Calculated properties

According to DFT (PBE), MnFeIn4O8 [F-43m] (remark: not the ground state; doubtful: it includes the strain energy of another functional's geometry) has an energy of mixing from FeIn2O4 and MnIn2O4 in the Fd-3m structure of 0.984 meV/atom.